Calculated properties

r2SCAN predicts that PdTi4Zn (P4/mmm) has an absorption of a small sphere in water (400 to 700 nm) of 15 μm²/μm³ and an absorption of a small sphere in water (700 to 1350 nm) of 3.8 μm²/μm³.